Within optB86b-vdW, the H-MoSTe/WSe₂ heterobilayer with AbA BaB stacking (top layer Te-Mo-S from the bottom up) (atomic planes listed from the bottom, A/B/C for anions, layers strained to share one in-plane unit cell) (remark: not checked against measurements; sensitive to the choice of valence shells) is found to have a vdW gap d_vdW (atomic plane to atomic plane) of 3.335 angstrom.

Within r²SCAN+rVV10, parallel-stacked bilayer BN (Ab Bc registry) (biaxial strain of -4%, stacking sequence read from the bottom up, capital letters denote anions) (remark: not checked against measurements) is found to have a vdW gap d_vdW (atomic plane to atomic plane) of 3.280 angstrom, an electrostatic potential of the top vacuum region relative to the bottom one of 94.7 mV, a rigid-layer shear mode frequency of 34.5 cm⁻¹, a rigid-layer breathing mode frequency of 88.5 cm⁻¹, an interlayer electrostatic potential difference (top minus bottom, averaged over each layer's atoms) of 93.0 mV and an interlayer electron transfer (bottom to top) of -2.51 ×10¹² cm⁻².

a 0°-aligned MoSe₂/MoSe₂ bilayer (bottom layer AbA, top layer BcB) (biaxial strain of +1%, stacking sequence read from the bottom up, capital letters denote anions) was studied in LDA (remark: not checked against measurements), where its vdW gap d_vdW (atomic plane to atomic plane) equals 3.013 angstrom, its electrostatic potential of the top vacuum region relative to the bottom one equals -74.9 mV, its rigid-layer shear mode frequency equals 20.5 cm⁻¹, its rigid-layer breathing mode frequency equals 30.9 cm⁻¹, its K-point splitting of the top two valence bands equals 83 meV and its interlayer electrostatic potential difference (top minus bottom, averaged over each layer's atoms) equals -71.1 mV.